Within r2SCAN+rVV10, Sr3Cd2As4 (space group C2/m) is found to have a first-step O2 uptake by mass of 1.0 %.
monoclinic Tl2PbGeS4 (space group #9) was studied in r2SCAN+rVV10, where its first-step O2 uptake by mass equals 9.8 %.
Within r2SCAN+rVV10, orthorhombic Cs2AgNbS4 (space group #70) is found to have a first-step O2 uptake by mass of 7.4 %.
K2CuInP2 (space group Ibam) was studied in r2SCAN+rVV10, where its first-step O2 uptake by mass equals 3.6 %.
Within r2SCAN meta-GGA, rhombohedral CuAu3S2 (space group #166) is found to have a first-step O2 uptake by mass of 8.9 %.
Within r2SCAN meta-GGA, ThCu2P2 (space group P-3m1) is found to have a first-step O2 uptake by mass of 3.8 %.
Bi4GeTe7 (space group P-3m1) was studied in r2SCAN+rVV10, where its first-step O2 uptake by mass equals 0.6 %.
monoclinic Tl2SnS3 (space group #12) was studied in r2SCAN+rVV10, where its first-step O2 uptake by mass equals 15.4 %.
Within r2SCAN+rVV10, orthorhombic CsCuTe4 (space group #19) is found to have a first-step O2 uptake by mass of 10.2 %.
HgTe (space group Cmce) was studied in r2SCAN+rVV10, where its first-step O2 uptake by mass equals 9.7 %.
Within r2SCAN+U, orthorhombic Rb2VO3 (space group #63) (species: O2, start: crystal) is found to have a first-step O2 uptake by mass of 1.8 %.
monoclinic RbSbTe2 (space group #15) was studied in r2SCAN+rVV10, where its first-step O2 uptake by mass equals 2.5 %.
tetragonal TlTbTe4 (space group #125) was studied in r2SCAN meta-GGA, where its first-step O2 uptake by mass equals 1.8 %.
Within r2SCAN+rVV10, CsGaS2-mC16 is found to have a first-step O2 uptake by mass of 8.0 %.
monoclinic KCuIn2Se4 (space group #9) was studied in r2SCAN meta-GGA, where its first-step O2 uptake by mass equals 1.0 %.
monoclinic Cs3(N3)Te (space group #8) was studied in r2SCAN meta-GGA, where its first-step O2 uptake by mass equals 1.4 %.